When neutral V_N in AlNSc3 (Pm-3m, cubic) (N-rich) is calculated with r2SCAN, the defect formation enthalpy ΔHf is 5.3 eV.
When neutral V_O in scheelite-type KO4Re (O-rich) is calculated with r2SCAN+rVV10, the defect formation enthalpy ΔHf is 4.3 eV.
We ran r2SCAN+rVV10 on neutral V_Ag in AgCdGaTe3 (C2221, orthorhombic) (Ag-rich) and found that its defect formation enthalpy ΔHf is 0.5 eV.
We ran r2SCAN on a neutral O vacancy in Y3InO6 (P1) (O-rich) and found that its defect formation enthalpy ΔHf is 5.0 eV.
We ran r2SCAN on a neutral Nb vacancy in NbB3 (C2/c) (Nb-rich) and found that its defect formation enthalpy ΔHf is 2.2 eV.
We ran r2SCAN+U on neutral V_Ni in ilmenite-type MnNiO3 (R-3, rhombohedral) (Ni-rich) and found that its defect formation enthalpy ΔHf is 5.1 eV.
We ran r2SCAN on neutral V_Ca in CaMoO6Sr2 (P21/c, monoclinic) (Ca-rich) and found that its defect formation enthalpy ΔHf is 8.8 eV.
When neutral V_Te in Ac2Ge2Te (R-3m, rhombohedral) (Te-rich) is calculated with r2SCAN+rVV10, the defect formation enthalpy ΔHf is 4.4 eV.
When neutral V_Se in K2Se2Zn (Ibam, orthorhombic) (Se-rich) is calculated with r2SCAN+rVV10, the defect formation enthalpy ΔHf is 3.6 eV.
When neutral V_O in MgO3Zr (R3c, rhombohedral) (O-rich) is calculated with r2SCAN, the defect formation enthalpy ΔHf is 7.1 eV.
We ran r2SCAN on a neutral Be vacancy in SrBe3O4 (P-62c) (Be-rich) and found that its defect formation enthalpy ΔHf is 8.4 eV.
When neutral V_O in Cd2O8Ti3 (C2/m, monoclinic) (O-rich) is calculated with HSE06, the defect formation enthalpy ΔHf is 4.5 eV.
When neutral V_Al in ordered Ga0.25Al0.75P (P-43m, cubic) (Al-rich) is calculated with r2SCAN, the defect formation enthalpy ΔHf is 5.4 eV.
We ran LDA on a neutral Ca vacancy in Ca2Pd2Si (Fdd2) (Ca-rich) and found that its defect formation enthalpy ΔHf is 2.3 eV.
When neutral V_O in Ba4Nb2O9 (P63/m, hexagonal) (O-rich) is calculated with r2SCAN, the defect formation enthalpy ΔHf is 5.7 eV.
When a neutral Sn vacancy in MgRuSn2 (Cmcm) (Sn-rich) is calculated with r2SCAN, the defect formation enthalpy ΔHf is 1.4 eV.
We ran r2SCAN on a neutral O vacancy in ScMoO4 (P-1) (O-rich) and found that its defect formation enthalpy ΔHf is 5.0 eV.
When a neutral Cu vacancy in chalcopyrite CuGaS2 (I-42d) (Cu-rich) is calculated with r2SCAN+rVV10, the defect formation enthalpy ΔHf is 0.6 eV.
We ran r2SCAN+rVV10 on a neutral Sr vacancy in Sr2PdCu (P21/m) (Sr-rich) and found that its defect formation enthalpy ΔHf is 2.2 eV.
When a neutral Pd vacancy in B2 PdAl (Pm-3m) (Pd-rich) is calculated with PBEsol, the defect formation enthalpy ΔHf is 1.7 eV.
When neutral V_Se in Ga2Se2Te (I41md, tetragonal) (Se-rich) is calculated with r2SCAN, the defect formation enthalpy ΔHf is 2.4 eV.
We ran r2SCAN on a neutral Se vacancy in ZnInAsSe (I212121) (Se-rich) and found that its defect formation enthalpy ΔHf is 2.9 eV.
We ran r2SCAN on neutral V_Zn in MgSSeZn (P3m1, trigonal) (Zn-rich) and found that its defect formation enthalpy ΔHf is 4.2 eV.
When a neutral O vacancy in BiMn2O6 (P-31m) (O-rich) is calculated with r2SCAN, the defect formation enthalpy ΔHf is 1.9 eV.
We ran r2SCAN on a neutral N vacancy in Sr8Mn3N8 (C2/m) (N-rich) and found that its defect formation enthalpy ΔHf is 2.1 eV.
We ran r2SCAN on neutral V_N in LuN2Zr (R-3m, rhombohedral) (N-rich) and found that its defect formation enthalpy ΔHf is 4.3 eV.
When neutral V_O in AgBi5Nb4O18 (Cm, monoclinic) (O-rich) is calculated with r2SCAN, the defect formation enthalpy ΔHf is 4.4 eV.
We ran r2SCAN+rVV10 on neutral V_O in Al3B4O12Tm (R32, rhombohedral) (O-rich) and found that its defect formation enthalpy ΔHf is 7.0 eV.
When neutral V_O in Bi15O24Y (Pm, monoclinic) (O-rich) is calculated with r2SCAN, the defect formation enthalpy ΔHf is 2.9 eV.
When neutral V_O in Ag4O4Si (P42/n, tetragonal) (O-rich) is calculated with r2SCAN, the defect formation enthalpy ΔHf is 3.3 eV.
When neutral V_Ga in AuGaZn (F-43m, cubic) (Ga-rich) is calculated with r2SCAN, the defect formation enthalpy ΔHf is 1.3 eV.
We ran r2SCAN on neutral V_Ga in CaGa6Rh (P4/mmm, tetragonal) (Ga-rich) and found that its defect formation enthalpy ΔHf is 1.1 eV.